DFT results

When Hf4 S1 Se9 Ti1 in Cm is calculated with vdW-DF3-opt1, the volume per atom is 23.7 Å³/atom.
We ran hybrid DFT (HSE06) on Ti2MoWGe4Si4 in C222 and found that its volume per atom is 14.5 Å³/atom.
We ran DFT-PBEsol on Hg3STe2 in Imm2 and found that its volume per atom is 31.2 Å³/atom.
When Al2 Pd1 Ti3 in Cmmm is calculated with DFT (r2SCAN), the volume per atom is 15.7 Å³/atom.